Crystal & Space group & Case & Theory & Result \\
\hline
Sb2 Se2 Te1 & No. 160 & P_Se defect (6-fold site), 1 of 14 replaced & r2SCAN+D3(BJ) & lattice constant a 4.091 Å; length of lattice vector c 29.50 Å; average distance from the dopant site to its 6 nearest neighbors 2.857 Å; lattice volume change on a per-atom basis -1.263 % \\
Ca1 Cu2 Ga4 Y1 & No. 38 & - & r2SCAN & lattice constant a 6.580 Å; b 4.270 Å; length of lattice vector c 10.09 Å; density 6.266 g cm⁻³; average distance from each atom to its closest neighbor 2.654 Å; separation of the closest pair of atoms 2.548 Å \\